DFT results

1. α-Al2O3(1-102) following HBr adsorption on the bare surface to θ = 1.6 nm⁻², 1.22 nm² cell: r²SCAN+rVV10 (remark: from a provisional projection) initial-state average ICOHP of the back bonds to O left unbroken, for surface Al that gains 1 added Br neighbors -5.00 eV, bond-averaged ICOHP for intact back bonds from surface Al with 1 added Br to neighboring O, after modification -4.14 eV